Calculated properties

With the Bethe-Salpeter equation (on r²SCAN's bands, from HSE06's gap), we obtain for BaV2O6 (space group P-31m) (gap: HSE06) an energy of the lowest optically active exciton (with Eg from HSE06) of 2.58 eV.
With the Bethe-Salpeter equation (on r²SCAN's bands, from HSE06's gap), we obtain for K2CdGeO4 (space group I-4) (gap: HSE06) an energy of the lowest optically active exciton (with Eg from HSE06) of 3.43 eV.